Computed values

With MS-B86bl, we obtain for intermetallic Nb4W5 (space group P-3m1) a volume per atom of 16.6 Å^3/atom.
With HSE06+D3(BJ), we obtain for zirconium titanium selenide (ZrTi4Se10) (space group P-3m1) (at 1 GPa) a volume per atom of 20.4 Å^3/atom.
With GGA-PBEsol, we obtain for intermetallic Mn4FeAl5 (space group P4/mmm) a volume per atom of 12.4 Å^3/atom.
Calculations on TiMoPtSi3 (space group Amm2) (+1.2% uniaxial strain along [001]) with PET-OMAD-S (machine-learned potential) yield a volume per atom of 14.3 Å^3/atom.